Calculated properties

rev-vdW-DF2 gives dissociation of adsorbed Si$_3$H$_8$ into SiH$_3$SiH$_2$SiH$_2$* and H* on Si-terminated Mo$_3$Si(110) bearing 3.7 N(CH$_3$)$_2$ per nm² (A = 1.35 nm²) (remark: the layer rearranges into a higher form than its reference, and a lower one may exist; the search may have missed a lower arrangement of the layer) a Si-H distance in the transition state (breaking bond) of 1.64 Å, a magnitude of the transition state's imaginary frequency (rigid slab) of 170 cm-1, a net Bader charge on the adsorbate in the transition state of -0.77 e and a zero-point correction to the forward barrier of -0.05 eV.